First-principles data

Within DFT-r2SCAN, Ti2ZrS in #63 is found to have a heat of formation of -0.97 eV per atom.